Simulation summary

| Compound | Space group | Case | Theory | Remark | Result |
|---|---|---|---|---|---|
| tetragonal Y8Ge5Te | I-4 | antimony substitutional on germanium (site 1 of 2), site fraction 1/10 | PBEsol | - | density of states N(E) averaged over approximately E_F ± 0.4 eV 0.702 states/eV per atom |
| tetragonal Ni2PdS4 | I4_1/amd | - | optB88-vdW | - | density of states N(E) averaged over approximately E_F ± 0.4 eV 0.556 states/eV per atom |
| trigonal Sn3ZrS5Te3 | P3m1 | arsenic substitutional on sulfur (site 1 of 5), site fraction 1/15 | r2SCAN+D3(BJ) | - | density of states N(E) averaged over approximately E_F ± 0.4 eV 0.236 states/eV per atom |
| ZrNb3Al2C2 | P3m1 | B substituting for C (next to 3 Nb and 3 Zr), 1 in 8 | r²SCAN | - | density of states N(E) averaged over approximately E_F ± 0.4 eV 0.343 states/eV per atom |
| cubic InPd7 | Fm-3m | zinc substitutional on indium, site fraction 1/4 | r2SCAN-L | - | density of states N(E) averaged over approximately E_F ± 0.4 eV 1.196 states/eV per atom |
| LaNiIn | P31m | - | HSE06 | - | density of states N(E) averaged over approximately E_F ± 0.4 eV 0.567 states/eV per atom |
| trigonal MoVC | P3m1 | rhenium substitutional on molybdenum, 16.7% Re doping | r²SCAN | - | density of states N(E) averaged over approximately E_F ± 0.4 eV 0.474 states/eV per atom |
| monoclinic ZnCa3Sr | Cm | neutral native strontium interstitial, 30-atom supercell | HSE06 | - | density of states N(E) averaged over approximately E_F ± 0.4 eV 0.867 states/eV per atom |
| tetragonal AlCo3Ti2 | P4/mmm | - | MVS | - | density of states N(E) averaged over approximately E_F ± 0.4 eV 0.490 states/eV per atom; spin polarization P close to the Fermi level 61.22 %; maximum atom-resolved spin moment 1.344 μ_B |
| orthorhombic RhSc3 | Pnma | titanium substitutional on scandium (12-fold site), site fraction 1/24 | r²SCAN | - | density of states N(E) averaged over approximately E_F ± 0.4 eV 0.925 states/eV per atom |
| rhombohedral In3Te4 | R-3m | boron substitutional on tellurium (3-fold site), site fraction 1/16 | HSE06+D3(BJ) | doubtful | density of states N(E) averaged over approximately E_F ± 0.4 eV 0.185 states/eV per atom |
| orthorhombic Al3InPd4La2 | C222 | neutral indium-on-lanthanum antisite defect, 30-atom supercell | HSE06 | - | density of states N(E) averaged over approximately E_F ± 0.4 eV 0.469 states/eV per atom |
| monoclinic Y4SbAsSe2 | P2/m | tin substitutional on antimony, site fraction 1/4 | r²SCAN | - | density of states N(E) averaged over approximately E_F ± 0.4 eV 0.330 states/eV per atom |
| rhombohedral GaAgMgBa | R3m | neutral magnesium-on-silver antisite defect, 32-atom supercell | HISS | - | density of states N(E) averaged over approximately E_F ± 0.4 eV 0.511 states/eV per atom |
| tetragonal neptunium diarsenide | P4/nmm | neutral native arsenic interstitial, 24-atom supercell | PBEsol | - | density of states N(E) averaged over approximately E_F ± 0.4 eV 1.886 states/eV per atom; spin polarization P close to the Fermi level 77.23 %; cell spin magnetic moment 25.11 μ_B; maximum atom-resolved spin moment 2.989 μ_B |
| cubic BiIrSc | F-43m | neutral argon interstitial, 24-atom supercell | MS0 | - | density of states N(E) averaged over approximately E_F ± 0.4 eV 0.702 states/eV per atom |
| hexagonal AlCo3Zr2 | P6_3/mmc | platinum substitutional on cobalt, 16.7% Pt doping | optB86b-vdW | doubtful: the average over energy may be far from the value at the Fermi level itself, and can even change the other way | density of states N(E) averaged over approximately E_F ± 0.4 eV 0.962 states/eV per atom |
| luzonite Cu3AsS4 | - | germanium substitutional on copper (site 1 of 2), site fraction 1/12 | HSE06 | - | density of states N(E) averaged over approximately E_F ± 0.4 eV 0.096 states/eV per atom |
| cubic CoRuZrSc | F-43m | palladium substitutional on cobalt, site fraction 1/8 | PBEsol | - | density of states N(E) averaged over approximately E_F ± 0.4 eV 0.528 states/eV per atom; spin polarization P close to the Fermi level 13.28 %; cell spin magnetic moment 2.179 μ_B; maximum atom-resolved spin moment 0.458 μ_B |
| monoclinic NiIr2La2 | C2/m | cobalt substitutional on iridium, site fraction 1/12 | PBEsol | - | density of states N(E) averaged over approximately E_F ± 0.4 eV 0.709 states/eV per atom |
| orthorhombic Fe4Sr4O11 | Cmmm | nitrogen substitutional on oxygen (site 1 of 3), site fraction 1/22 | HSEsol | not the ground state | density of states N(E) averaged over approximately E_F ± 0.4 eV 0.003 states/eV per atom; cell spin magnetic moment 35 μ_B; maximum atom-resolved spin moment 4.056 μ_B |
| HfTiGa2 | P4/mmm | Mo substituting for Hf, 1 in 8 | r²SCAN | - | density of states N(E) averaged over approximately E_F ± 0.4 eV 0.573 states/eV per atom |
| orthorhombic Al3Zn3Ti2 | Pmmm | - | OFR2 | doubtful: the average over energy may be far from the value at the Fermi level itself, and can even change the other way | density of states N(E) averaged over approximately E_F ± 0.4 eV 0.353 states/eV per atom |
| tetragonal TiSc2N3 | I4/mmm | - | LDA | - | density of states N(E) averaged over approximately E_F ± 0.4 eV 0.233 states/eV per atom |
| L12 TiPt3 | Pm-3m | Cd substituting for Ti, 1 in 8 | OFR2 | doubtful | density of states N(E) averaged over approximately E_F ± 0.4 eV 0.429 states/eV per atom |
| rhombohedral Sc3CF3 | R-3 | - | rVV10 | - | density of states N(E) averaged over approximately E_F ± 0.4 eV 0.406 states/eV per atom; G_VRH 43.28 GPa; VRH-averaged elastic modulus E 108.1 GPa; C11 190.3 GPa; C12 65.54 GPa; C13 56.73 GPa |
| orthorhombic NaSi6 | Cmcm | - | r²SCAN | - | density of states N(E) averaged over approximately E_F ± 0.4 eV 0.230 states/eV per atom |
| tetragonal Ga6AuY | P4/mmm | - | PBEsol | - | density of states N(E) averaged over approximately E_F ± 0.4 eV 0.260 states/eV per atom |
| trigonal RhSc6As2 | P31m | titanium substitutional on scandium (12-fold site), site fraction 1/18 | AM05 | - | density of states N(E) averaged over approximately E_F ± 0.4 eV 1.129 states/eV per atom |
| φ-AgIn2 | I4/mcm | Na substituting for Ag, 25% Na | LDA | - | density of states N(E) averaged over approximately E_F ± 0.4 eV 0.390 states/eV per atom |
| cubic Ir3W | Pm-3m | neutral missing iridium atom, 32-atom supercell | v2-sregTM | - | density of states N(E) averaged over approximately E_F ± 0.4 eV 0.694 states/eV per atom |
| tetragonal ZnPtRhHf | I-4m2 | neutral missing platinum atom, 32-atom supercell | r²SCAN | - | density of states N(E) averaged over approximately E_F ± 0.4 eV 0.335 states/eV per atom |